DFT results

| Formula | Symmetry | Method | Formation energy [eV/atom] |
|---|---|---|---|
| Sn<sub>2</sub>CdSrP<sub>4</sub> | I-4 | GGA-PBEsol | -0.21 |
| In<sub>2</sub>LaNaI<sub>6</sub> | R3 | r²SCAN | -1.33 |
| K2IBr3 | C2/m | HSE | -1.35 |
| Ga<sub>2</sub>InAg<sub>3</sub>Pd<sub>3</sub>Pt<sub>3</sub> | Cmm2 | PET-MAD-S 1.6 (machine-learned potential) | -0.40 |